| Compound | System | Functional | Remark | Result |
|---|---|---|---|---|
| a Si dangling bond (backed by two Si and one Ge) near the interface of HfO2/SiO2 on Si0.5Ge0.5(001) strained to Si | 0.5 Å into the Si0.5Ge0.5 from interface 1, the upper (001) face of Si0.5Ge0.5 against SiO2, total charge +1, reaction: Si-H → bare Si + H in a nearby bond | HSE06 + transition-state theory with a kT/h prefactor | one path at one site in one model; a carrier stays in the bands, so the reacting atoms have another charge; this method missed its lab check | lg(k$_{f}$/s⁻¹), ZPE-corrected, at 125 °C -18.4; lg(k$_{f}$/s⁻¹), ZPE-corrected, at 400 °C -5.4 |
| Si dangling bond back-bonded to two Si and one O near the HfSiO$_{4}$/Si(001) interface | 0.7 Å into the Si from interface 1, the upper (001) face of Si against HfSiO4, total charge 0, reaction: Si-H → bare Si + H in a nearby bond | HSE06 + transition-state theory with a kT/h prefactor | one path at one site in one model; this method missed its lab check | lg(k$_{f}$/s⁻¹), ZPE-corrected, at 125 °C -22.9; lg(k$_{f}$/s⁻¹), ZPE-corrected, at 400 °C -8.0; log10 of the backward rate constant in s⁻¹, including ZPE correction, at 125 °C 3.0; log10 of the backward rate constant in s⁻¹, including ZPE correction, at 400 °C 7.3 |